## Li₂Be₇Nb₂O₁₁ (space group P3m1, #156)
r²SCAN results
V/N: 7.9 Å³/atom